Simulation summary

Within DD-PBE0 on HSE06 geometries, a complex of nitrogen substituting for oxygen and carbon substituting for oxygen in baddeleyite (zirconium oxide) (charge 0, spin 1/2, on the O site with 4 Zr at a mean 2.21 Å and the O site with 3 Zr at a mean 2.09 Å, about C1 symmetry, nucleus: Zr with 5 O at 2.05 to 2.20 Å, 1 N at 2.11 Å and 1 C at 2.17 Å, 2.11 Å from the atom with the most spin) (remark: this charge is never the stable one; the sign means little, as η is near 1) is found to have a ⁹¹Zr nuclear quadrupole coupling constant (NQCC) of -27.3 MHz.